Computed values

crystal & symmetry & system & experiment & functional & result \\
\hline
Ta2V2CN & P3m1 & - & - & PET-OMAD-S (machine-learned potential) & frequency of the lowest Γ-point optical mode (negative values denote imaginary frequencies) 53.04 1/cm \\
PbBr$_3$ & C2/m, No. 12 & - & - & r2SCAN+rVV10 & frequency of the lowest Γ-point optical mode (negative values denote imaginary frequencies) 27.56 1/cm \\
V7Cr & I4/mmm & -1.5% biaxial strain in the (001) plane & - & PET-MAD-S 1.6 (machine-learned potential) & frequency of the lowest Γ-point optical mode (negative values denote imaginary frequencies) 155.0 1/cm \\
BaAg2GeSSe3 & P1 & +2% uniaxial strain along [100], other dimensions held & - & GGA-PBEsol & frequency of the lowest Γ-point optical mode (negative values denote imaginary frequencies) 30.80 1/cm \\
CdHg$_4$SeTe$_4$ & R3m, No. 160 & - & - & PET-OMAD-S (machine-learned potential) & frequency of the lowest Γ-point optical mode (negative values denote imaginary frequencies) 13.78 1/cm \\
SrMgO4 & C2 & - & - & r2SCAN+D3(BJ)-ATM & frequency of the lowest Γ-point optical mode (negative values denote imaginary frequencies) 151.8 1/cm; one-third of the trace of the high-frequency dielectric tensor 3.136; direction-averaged n(0) 1.771 \\
RbNa2AgO2 & Pnnm & - & - & HSE & frequency of the lowest Γ-point optical mode (negative values denote imaginary frequencies) 43.01 1/cm \\
geikielite (magnesium titanium trioxide) & R$\bar{3}$, No. 148 & - & thermal conductivity = 6.7 W/(m K) (ceramic, 298 K, 1.7% porosity), thermal conductivity = 7.53 W/(m K) (commercial dielectric ceramic grade) & r²SCAN & frequency of the lowest Γ-point optical mode (negative values denote imaginary frequencies) 226.7 1/cm; average lattice thermal conductivity at 300 K 11.92 W/mK; 300 K lattice thermal conductivity (LTC) transverse to the c axis 12.28 W/mK; lattice thermal conductivity parallel to c (300 K) 11.20 W/mK; mean κ$_{lat}$ of the monoisotopic crystal at T = 300 K 12.05 W/mK \\
W$_3$Zn$_2$CdMg$_6$ & Fmmm, No. 69 & - & - & r²SCAN & frequency of the lowest Γ-point optical mode (negative values denote imaginary frequencies) 26.91 1/cm \\
SrMg$_2$Bi$_2$ & I4/mmm, No. 139 & -2% biaxial strain in the (001) plane & - & PBEsol+D3 & frequency of the lowest Γ-point optical mode (negative values denote imaginary frequencies) 64.27 1/cm \\
Ga$_7$PSb$_6$ & I$\bar{4}$m2, No. 119 & - & - & MACE-MPA-0 (machine-learned potential) & frequency of the lowest Γ-point optical mode (negative values denote imaginary frequencies) 37.73 1/cm \\
Nb$_3$TiMo$_4$ & P4/mmm, No. 123 & - & - & MACE-MPA-0 (machine-learned potential) & frequency of the lowest Γ-point optical mode (negative values denote imaginary frequencies) 46.95 1/cm \\
Ba$_2$AgAuSb$_2$ & Pc, No. 7 & +0.5% uniaxial strain along [100] & - & SevenNet-0 (machine-learned potential) & frequency of the lowest Γ-point optical mode (negative values denote imaginary frequencies) 28.60 1/cm \\
BeTe & P42/mnm & +2% uniaxial strain along [110], other dimensions held & unstrained BeTe (F-43m): refractive index = 2.65 (at 589 nm); unstrained BeTe (zinc blende, F-43m): electronic permittivity = 7 (298 K, infrared reflection) & r²SCAN & frequency of the lowest Γ-point optical mode (negative values denote imaginary frequencies) 29.60 1/cm; one-third of the trace of the high-frequency dielectric tensor 6.492; direction-averaged n(0) 2.548 \\
Ba$_2$CrO$_4$ & I4/mmm, No. 139 & on the lattice of Ba2MoO4 & - & GGA-PBEsol & frequency of the lowest Γ-point optical mode (negative values denote imaginary frequencies) -76.71 1/cm \\
La$_3$AuCu$_2$ & P4/mmm, No. 123 & - & - & HSE12 & frequency of the lowest Γ-point optical mode (negative values denote imaginary frequencies) 42.53 1/cm \\
Ga$_2$S$_2$Se & Cc, No. 9 & -3% biaxial strain in the (001) plane, other dimensions held & - & PET-OMat-S (machine-learned potential) & frequency of the lowest Γ-point optical mode (negative values denote imaginary frequencies) 61.54 1/cm \\
Y$_4$P$_3$Sb & Cmmm, No. 65 & on the lattice of Y4As3Sb & - & PET-OMat-S (machine-learned potential) & frequency of the lowest Γ-point optical mode (negative values denote imaginary frequencies) 80.71 1/cm \\
Cu$_3$Se$_2$ & R32, No. 155 & - & - & GGA-PBEsol & frequency of the lowest Γ-point optical mode (negative values denote imaginary frequencies) 100.5 1/cm; ab-plane electron-phonon resistivity at 300 K 126.6 μΩ-cm; phonon contribution to the c-axis resistivity at 300 K 55.92 μΩ-cm; electron-phonon coupling constant λ 0.594; 300 K electron mean free path 1.837 nm \\
wurtzite boron nitride & - & +2.25% shear strain between [11-20] and [1-100] & - & PBEsol+D3(BJ) & frequency of the lowest Γ-point optical mode (negative values denote imaginary frequencies) 468.2 1/cm \\
TaWCSe$_2$ & P3m1, No. 156 & - & - & BEEF-vdW & frequency of the lowest Γ-point optical mode (negative values denote imaginary frequencies) 101.2 1/cm \\
NbV$_5$ & P$\bar{3}$m1, No. 164 & - & - & PET-MAD-S 1.6 (machine-learned potential) & frequency of the lowest Γ-point optical mode (negative values denote imaginary frequencies) 148.2 1/cm \\
Cd$_2$HgZnSe$_4$ & Cm, No. 8 & +0.8% biaxial strain in the (001) plane & - & Stillinger-Weber (force field) & frequency of the lowest Γ-point optical mode (negative values denote imaginary frequencies) 61.10 1/cm \\
Hf$_2$ZrTe$_3$H$_6$ & Cm, No. 8 & - & - & GGA-PBEsol & frequency of the lowest Γ-point optical mode (negative values denote imaginary frequencies) 111.2 1/cm \\